At the PBEsol+D3(BJ) level, the (100) Ga2BN2P surface (space group Imm2, #44) (film thickness 4.8 Å) shows an ionisation energy of 5.16 eV.
At the PET-MAD-S 1.6 (machine-learned potential) level, BaHBrCl (space group Pm, #6) shows an E_form of -2.09 eV atom⁻¹.
According to r2SCAN+SOC, an As atom occupying a Sn lattice site in stannite SnZnCu2S4 (1 of 4 replaced) (remark: doubtful: it includes the strain energy of another functional's geometry) has a substitution energy of 1.69 eV.
According to HSE06+D3(BJ), USb2O6 (space group C2/m, #12) (remark: doubtful: the result may have an error that comes from the set-up or the analysis) has an electron effective mass m* of 6.75 m₀.
At the PBEsol+DMFT level, the (100) Mn4HfAs2 surface (space group P42/mnm, #136) (film thickness 3.5 Å) shows a largest screened d-shell local moment in the paramagnetic phase of 3.624 Bohr magnetons and a largest instantaneous d-shell moment m_inst of 3.760 Bohr magnetons.
According to PBEsol, VTlK2Se4 (space group I-42m, #121) (remark: doubtful) has a hole eff. mass (directional harmonic avg.) of 0.885 m₀.
According to PBEsol, a neutral Ta interstitial in Ta3Ba2NaO9 (space group P-3m1, #164) (30-atom simulation cell) has an electronic DOS in a window of about ±0.4 eV centered on the Fermi energy of 0.232 states/eV per atom.
At the MS1 level, Al7Cr (space group Fm-3m, #225) shows an electronic DOS in a window of about ±0.4 eV centered on the Fermi energy of 0.399 states/eV per atom, a spin polarization near the Fermi level of 3.67 % and a maximum site-projected spin moment of 3.325 Bohr magnetons.
At the v2-sregTM level, CuPt2Co (space group I4/mmm, #139) shows a theoretical band gap of 0.00 eV.
According to r2SCAN+D3(BJ), the neutral O interstitial in ZrHfSSe3 (space group P3m1, #156) (48-atom cell, μ_i = μ_i(pure element)) has a formation energy E_f of -1.49 eV.
At the MS-PBEl level, CdSnP2 (space group P-4m2) shows an atomic volume of 25.9 Å³/atom.
According to r2SCAN, a neutral Se vacancy (site 1 of 2) in Sc5AsSe4 (space group Immm) (30-atom cell) has an average outward displacement of the defect's nearest neighbors of -0.015 Å and a largest displacement magnitude among host-lattice atoms of 0.066 Å.
At the r2SCAN+D3(BJ) level, RhPoAt (space group C2/m, #12) shows a unit cell dimension a of 14.29 Å, a lattice parameter b of 4.010 Å, a lattice parameter c of 7.168 Å, a density ρ of 9.712 g/cc, a mean nearest-neighbour distance of 2.741 Å and a β (conventional cell) of 119.7 deg.
At the PET-MAD-S 1.6 (machine-learned potential) level, SrGeN2 (space group P21/c, #14) shows an atomic volume of 15.2 Å³/atom.
At the PBEsol level, a Sb atom occupying a Se lattice site (site 1 of 5) in ordered CdSe0.625Te0.375 (space group Pm, #6) (1 of 10 replaced) shows a substitution energy of 2.05 eV.
At the HISS level, a neutral Pt vacancy (site 2 of 2) in Ba2Pt3 (space group C2/c) (30-atom cell) shows an electronic DOS in a window of about ±0.4 eV centered on the Fermi energy of 0.250 states/eV per atom.
At the r2SCAN level, the (10-10) surface of SnBr2 (space group P63/m) (14.3 Å film) shows an ionisation energy of 6.38 eV.
According to evGW0@r2SCAN, a sheet of CaSn2S5 (space group Pmmn) (1 layer) has a theoretical smallest direct gap of 3.847 eV.
At the HSE06 level, the (110) ZnCaAs surface (space group C2/m, #12) (film thickness 11.6 Å) shows a theoretical smallest direct gap of 0.728 eV.
At the HISS level, the (100) SnInZn2Ba surface (space group P4/nmm, #129) (film thickness 4.6 Å) (remark: doubtful: it includes the strain energy of another functional's geometry) shows a surface energy per unit area of 0.74 J m-2.
At the vdW-DF-cx level, a neutral Te interstitial in Pt5S4Se3Te3 (space group P3m1, #156) (45-atom cell, μ_i = μ_i(pure element)) (remark: doubtful: it includes the strain energy of another functional's geometry) shows a formation energy E_f of 2.25 eV.
At the PBEsol level, the (100) W3Zr3N4 surface (space group C2, #5) (film thickness 11.8 Å) shows a vacuum work function of 3.43 eV.
At the r2SCAN level, TiRbCs2F6 (space group I4/m, #87) shows a maximum site-projected spin moment of 0.780 Bohr magnetons.
According to HSE06, a Li atom occupying a Pd lattice site (14-fold site) in In3AuPd5 (space group P63/mcm, #193) (1 of 20 replaced) has an electronic DOS in a window of about ±0.4 eV centered on the Fermi energy of 0.289 states/eV per atom.